Compound  Space group  System  Method  Work function [eV]
rhombohedral ZrHf  No. 166  (01-15)-oriented surface  r2SCAN+D4  3.8
orthorhombic RhYSi2  No. 63  (0 0 1)-oriented surface  r2SCAN+rVV10  4.2